Simulation summary

monoclinic Na3PaCl7 (space group Cm) by r2SCAN+rVV10 → per-atom electron population of the occupied Pa(6d) states 2.1, per-atom electron population of the occupied Pa(5f) states 1.8, occupied Pa 5f band center relative to the valence band maximum -1.55 eV, per-atom electron population of the occupied Cl(3p) states 5.5, occupied Cl 3p band center relative to the valence band maximum -3.86 eV
Y2Ni4Ga3Si (space group P-4m2) by DFT (r2SCAN) → C11 196 GPa, C12 67.2 GPa, C13 114 GPa, C33 165 GPa, C44 58.0 GPa, C66 41.5 GPa
tetragonal Ti5Pt3 (space group P-4m2) by DFT (r2SCAN) → ΔHf -0.9 eV/atom
orthorhombic Te6O11Br2 (space group Cmcm) by r2SCAN+rVV10 → per-atom electron population of the occupied O(2p) states 4.9, occupied O 2p band center relative to the valence band maximum -3.22 eV
monoclinic thorium triselenide (space group P21/m) by GW (G0W0 from r2SCAN) → calculated minimum direct energy gap 2.56 eV, spectral weight of the quasiparticle peak at the VBM 0.77, QP weight at the CBM 0.79, bandgap calculated with spin–orbit coupling (SOC) 2.52 eV, calculated Eg^dir (with SOC) 2.52 eV
orthorhombic CdInBr3 (space group Pnma) by r2SCAN+rVV10 shifted to the HSE06 gap → E_onset (direct absorption, α = 1/μm) 3.12 eV, calculated energy difference ΔE (absorption onset minus band gap) 0.45 eV, E_onset (direct absorption, α = 10/μm) 3.73 eV, linear absorption coefficient (direct transitions, 589 nm) 0.00 per μm, ideal solar cell efficiency η (thickness L = 0.5 μm, direct absorption) 3.5 %
monoclinic ZrCuZn11 (space group C2/m) by DFT (r2SCAN) → average atomic basin volume of zirconium from Bader analysis 16.2 Å³, average atomic basin volume of copper from Bader analysis 13.2 Å³, average atomic basin volume of zinc from Bader analysis 14.2 Å³
tetragonal La5Mg2In (space group I4/mmm) by DFT (r2SCAN) → per-atom electron population of the occupied La(5d) states 2.4, normalized first moment of the occupied La 5d projected density of states about EF -1.05 eV, per-atom electron population of the occupied La(4f) states 0.1, normalized first moment of the occupied La 4f projected density of states about EF -0.64 eV, per-atom electron population of the occupied In(5s) states 1.2, normalized first moment of the occupied In 5s projected density of states about EF -5.26 eV